{"formula": "beta-gallium oxide hydroxide(010) surface", "xc": "r²SCAN", "ionisation energy [eV]": 5.51}
{"formula": "La3N2Se", "sg": "P-3m1", "xc": "Boltzmann equation in r²SCAN", "remark": "without scattering by electrons; metallic, and in good metals electrons carry most of the heat; the lattice part leaves out scattering by electrons, so may be too high", "highest-to-lowest directional ratio of lattice thermal conductivity κ_l at 300 K obtained by solving the BTE with r2SCAN force constants": 1.12, "lowest principal lattice thermal conductivity at 300 K from the phonon Boltzmann equation with r2SCAN force constants [W m⁻¹ K⁻¹]": 4.84, "isotropic average of the lattice thermal conductivity at 300 K at the r2SCAN level [W m⁻¹ K⁻¹]": 5.03}